First-principles data

At the HSE06 level, NbAsO4 (Pnna) shows a net moment of 0.00 μB/atom. According to r2SCAN, Al2O6Se (P4_2/mnm) has a net moment of 0.00 μB/atom. At the r2SCAN level, Mo10Na6O33 (P-1) shows a net moment of 0.00 μB/atom. According to r2SCAN, MgO6TiTm2 (P2_1/c) (remark: 4f moments left out) has a net moment of 0.00 μB/atom. At the HSEsol level, Mg8HgBe7Te16 (I-4) shows a net moment of 0.00 μB/atom. At the r2SCAN+D4 level, MoSSe (P-3m1) shows a net moment of 0.00 μB/atom. At the r2SCAN level, Ba2CuS3 (Immm) shows a net moment of 0.00 μB/atom. At the r2SCAN level, NdO4Sb (P2_1/c) (remark: 4f moments left out) shows a net moment of 0.00 μB/atom. According to r2SCAN, Al15Ga32O72Tl (P3) has a net moment of 0.00 μB/atom. At the r2SCANh level, K2NiF4-type O4Sr2V shows a net moment of 0.00 μB/atom. According to HSE06, GeNi16O32Ti7 (P-43m) (remark: the magnetic order is undecided) has a net moment of 0.00 μB/atom. At the r2SCANh level, ScGa15Mo8O48 (Fmm2) shows a net moment of 0.00 μB/atom. At the r2SCAN+rVV10 level, Bi3NbO7 (C222_1) shows a net moment of 0.00 μB/atom. At the PBEsol level, Hf2Rh3Sm (P4/mmm) (remark: 4f moments left out) shows a net moment of 0.00 μB/atom. According to r2SCAN, HNa2Si2 (C2/c) has a net moment of 0.00 μB/atom. According to r2SCAN, B4CaF2O6 (P-1) has a net moment of 0.00 μB/atom. At the PBEsol level, GeHf3N (Cmcm) shows a net moment of 0.00 μB/atom. According to r2SCAN, GdCo4Sn6 (I-42m) has a net moment of 0.80 μB/atom. According to r2SCAN, As2CdO6 (P-31m) has a net moment of 0.00 μB/atom. According to r2SCAN+rVV10, Cu2LiPSe4 (Pmn2_1) has a net moment of 0.00 μB/atom. According to vdW-DF3-opt2, AgBiO2 (P2_1/m) has a net moment of 0.00 μB/atom. According to r2SCAN, Tb2Ir2Ga (C2/c) (remark: 4f moments left out) has a net moment of 0.00 μB/atom. According to r2SCAN, BDy3O9W (P6_3) (remark: 4f moments left out) has a net moment of 0.00 μB/atom. At the r2SCAN+rVV10 level, As2SbSr3 (P-62m) shows a net moment of 0.00 μB/atom.